Simulation summary

Rb₂TiWN₄ (I-4)
functional: MS-PBEl
electron effective mass: 0.53 electron masses

hexagonal Al₄SiC₄, -3% (0001) biaxial strain, out-of-plane dimension fixed
functional: r²SCAN-L
electron effective mass: 0.35 electron masses

Na₂PtS₂ (Immm), uniaxial strain ε = -1.6% along [010]
functional: DFT (r2SCAN)
remark: doubtful
electron effective mass: 0.42 electron masses

MgCdZn₂O₄ (P3m1)
functional: DFT (r2SCAN)
electron effective mass: 0.22 electron masses

Cs2CaMn2Te4 (C2/m), +2.4% biaxial strain in the (010) plane, other dimensions held
functional: DFT (r2SCAN)
remark: doubtful
electron effective mass: 3.35 electron masses

Li₂MoO₄ (Fd-3m)
functional: DFT-PBEsol
electron effective mass: 2.27 electron masses

C₄F₆ (R-3m), 3 GPa
functional: r²SCAN+D3(BJ)
remark: doubtful
electron effective mass: 3.97 electron masses

Zr₂S₃Se (C2/m)
functional: GFN1-xTB (tight binding)
remark: doubtful
electron effective mass: 3.22 electron masses

SiSn (I-4), +1.6% (001) biaxial strain
functional: DFT (LDA)
electron effective mass: 0.12 electron masses

CdGa2SiO6 (R3)
functional: vdW-DF3-opt1
electron effective mass: 0.24 electron masses

KAlHf₂O₆ (Amm2)
functional: DFT-PBEsol
electron effective mass: 0.49 electron masses

BaZr₄O₉ (Pmmn), at the lattice parameters of BaTi₄O₉
functional: DFT (r2SCAN)
electron effective mass: 1.17 electron masses

Se₂Te (C2)
functional: BLYP+D3
electron effective mass: 0.11 electron masses

CsScMnBr₆ (P312)
functional: DFT-PBEsol
remark: doubtful
electron effective mass: 5.05 electron masses

CdSn3O4 (I4mm)
functional: r²SCAN+D3(BJ)
electron effective mass: 0.69 electron masses

NiO (R-3m), uniaxial strain ε = +1.5% along [1-100]
functional: TM
remark: doubtful
electron effective mass: 1.00 electron masses